Computed values

We ran r2SCAN+rVV10 on monoclinic La$_4$SiAsTe$_2$ (P2/m) and found that its states at the Fermi level per eV per atom of its element (Te 5p) is 0.057.